Calculated properties

Q: What does rev-vdW-DF2 give for an adlayer of SiH3 on Si-terminated Mo5Si3(110) (1.01 nm² cell) (remark: not checked against measurements)?
A: The ΔEf per adsorbate at 1.0 nm^-2 vs. SiH4(g) and H2(g), mean is -1.31 eV, the ΔEf per adsorbate at 2.0 nm^-2 vs. SiH4(g) and H2(g), mean is -1.27 eV, the ΔEf per adsorbate at 3.0 nm^-2 vs. SiH4(g) and H2(g), mean is -1.22 eV, the ΔEf per adsorbate at 5.0 nm^-2 vs. SiH4(g) and H2(g), mean is -0.97 eV, the ΔEf per adsorbate at 6.0 nm^-2 vs. SiH4(g) and H2(g), mean is -0.90 eV and the ΔEf per adsorbate at 7.0 nm^-2 vs. SiH4(g) and H2(g), mean is -0.77 eV.

Q: What does B3LYP-D4/C-PCM with 12 explicit outer waters give for aqueous [Zn(C2H7NO)(H2O)4]²⁺ (octahedral, singlet, ligand bound by 1 alcohol OH and 1 amine N, protonated at coordinated alcohol O; ligand, in any protonation state: ethanolamine)?
A: The ⟨r(Zn–N_amine)⟩ is 2.098 angstrom, the mean bond length from Zn to the ligand's alcohol OH is 2.316 Å, the average Zn–OH₂ bond length is 2.139 angstrom, the total number of HBs donated to the outer solvating waters is 10 and the number of hydrogen bonds accepted from outer-sphere water molecules is 4.